Calculated properties

Ti4CN2 (Cmcm)
functional: r2SCAN meta-GGA
shear modulus G: 155 GPa
modulus of elasticity: 384 GPa

Cd$_{24}$Zn$_{7}$VO$_{32}$ (Cm)
functional: r2SCAN meta-GGA
shear modulus G: 20 GPa
modulus of elasticity: 57 GPa

Sc$_{2}$GaGe (Amm2)
functional: r2SCAN meta-GGA
shear modulus G: 64 GPa
modulus of elasticity: 156 GPa

RuSb (Pnma)
functional: DFT (PBEsol)
shear modulus G: 56 GPa
modulus of elasticity: 152 GPa

CaAl$_{2}$As$_{2}$O$_{7}$ (R$\bar{3}$c)
functional: r2SCAN meta-GGA
shear modulus G: 34 GPa
modulus of elasticity: 89 GPa

EuRhIn (Pnma)
functional: r2SCAN meta-GGA
shear modulus G: 25 GPa
modulus of elasticity: 68 GPa

CsYMo$_{2}$O$_{8}$ (P2/c)
functional: r2SCAN meta-GGA
shear modulus G: 16 GPa
modulus of elasticity: 41 GPa

Ba$_{3}$InCrO$_{6}$ (R$\bar{3}$c)
functional: r2SCAN meta-GGA
shear modulus G: 53 GPa
modulus of elasticity: 138 GPa